Computed values

LaV0.25As0.75O4 in P21/c, random alloy
functional: r2SCAN meta-GGA
formation energy: -2.8 eV per atom